Calculated properties

CaHfO3 (space group R-3, no. 148), (0001)-oriented surface, 10.1 Å film | HSE06 | computed band gap 4.46 eV
HfW2O8 (space group P-3m1, no. 164), sheet, 3 layers | r2SCAN+D3(BJ) | ionization potential 9.37 eV
Ca2PtPd3Ga4 (space group C222), Si substituting for Ga (site 2 of 3), 1 in 12 | PET-OMat-S (machine-learned potential) | substitution energy 0.18 eV
2H delafossite AuAlO2 | PBEsol | electron effective mass 0.56 m_e